DFT results

| Crystal | Space group | System | measured | Method | Remark | Calculated energy band gap [eV] |
|---|---|---|---|---|---|---|
| Ta4MoRuC2N4 | Cm | +1% (001) biaxial strain | - | AM05 | - | 0.00 |
| monoclinic V$_{3}$W$_{6}$Mo$_{2}$ | C2/m | - | - | HSEsol | - | 0.00 |
| tetragonal Ru$_{2}$Al$_{3}$ | I4/mmm | - | - | HSE03 | - | 0.00 |
| monoclinic Rb$_{4}$OsO$_{4}$ | C2/m | - | - | HSEsol | - | 1.86 |
| TaCoNi2Si5 | Imm2 | - | - | SOGGA11 | - | 0.00 |
| trigonal Sn$_{3}$Zr$_{2}$SSe$_{9}$ | P3m1 | - | - | DFT-HSE06 | - | 0.93 |
| orthorhombic copper germanium selenide (Cu$_{2}$GeSe$_{3}$) | Cmc2$_{1}$ | (010) plane strained biaxially by -1% | unstrained Cu2GeSe3 (Imm2): band gap = 0.78 eV (direct) | TASK | - | 0.52 |
| monoclinic Ba$_{2}$Na$_{2}$Te$_{2}$Se | C2/m | - | - | LMBJ | - | 2.91 |
| orthorhombic KAg$_{3}$ZrSe$_{2}$S$_{2}$ | Cmm2 | - | - | rev-vdW-DF2 | - | 1.03 |
| monoclinic C$_{10}$H$_{8}$N$_{2}$S$_{2}$ | P2$_{1}$/c | at 1.5 gigapascals | - | LC-ωPBE | - | 8.30 |
| monoclinic C$_{10}$H$_{24}$N$_{2}$NiO$_{6}$ | C2 | at 1 gigapascals | - | vdW-DF-cx | - | 1.49 |
| Fr9Bi2Sb | Immm | -2.25% biaxial strain in the (010) plane | - | DFT-HSE06 | - | 0.16 |
| triclinic ordered Rb$_{0.5}$Li$_{0.5}$HBrCl | P1 | - | - | DFT-HSE06 | - | 5.47 |
| orthorhombic Sc$_{2}$SbSe | Pmmn | - | - | DFT-HSE06 | - | 0.00 |
| Cd4SSe3 | Pmm2 | - | - | evGW0@r2SCAN | - | 1.64 |
| trigonal K$_{2}$BaMnV$_{2}$O$_{8}$ | P$\bar{3}$m1 | (11$\bar{2}$0) plane strained biaxially by +2% | - | DFT-r2SCAN | - | 2.22 |
| orthorhombic Rh$_{6}$Zn$_{3}$Al$_{2}$Ga | Cmmm | - | - | DFT-HSE06 | - | 0.00 |
| orthorhombic ordered Zn$_{0.6}$Hg$_{0.4}$S$_{0.8}$Te$_{0.2}$ | Imm2 | (001) plane strained biaxially by -0.8% | - | DFT-HSE06 | - | 0.58 |
| CCl3F3Ge | C2/m | - | - | B3PW91 | - | 6.73 |
| tetragonal Mn$_{5}$Mo$_{2}$ | I4/mmm | - | - | DFT-HSE06 | - | 0.00 |
| rhombohedral NbSn$_{2}$S$_{3}$Se$_{3}$ | R3 | - | - | r2SCAN+rVV10 | - | 0.00 |
| triclinic strontium carbide (SrC$_{2}$) | P$\bar{1}$ | initialized in form 1 of P$\bar{1}$ | - | DFT-HSE06 | - | 3.06 |
| orthorhombic KNbS$_{3}$ | Amm2 | [001] axis strained uniaxially by -3.6% | - | DFT (LDA) | - | 0.00 |
| tetragonal V$_{2}$PdCu | P4/mmm | sheared by +1.5% between the [001] and [110] axes | - | DFT-HSE06 | - | 0.00 |
| TaPd7 | I4/mmm | - | - | PBEsol+SOC | - | 0.00 |
| orthorhombic Lu$_{2}$NiO$_{4}$ | Fmmm | - | - | PBEsol+DMFT | - | 1.36 |
| C10H14N4NiO10 | P-1 | at 2 GPa | - | rVV10 | - | 1.69 |
| AlB2-type plutonium diboride | P6/mmm | [0001] axis strained uniaxially by +3% | - | DFT-PBEsol | not the ground state | 0.00 |
| LaLuCu2O6 | R32 | at 12 GPa | - | DFT-HSE06 | - | 0.00 |
| trigonal ordered Ta$_{0.5}$Nb$_{0.5}$N | P$\bar{3}$m1 | (11$\bar{2}$0) plane strained biaxially by -0.75% | - | DFT-PBEsol | - | 0.00 |
| monoclinic C$_{8}$H$_{4}$As$_{2}$ | P2$_{1}$/c | - | - | TASK | - | 2.19 |
| trigonal ordered Sn$_{0.25}$Si$_{0.75}$ | P3m1 | - | - | DFT-r2SCAN | - | 0.00 |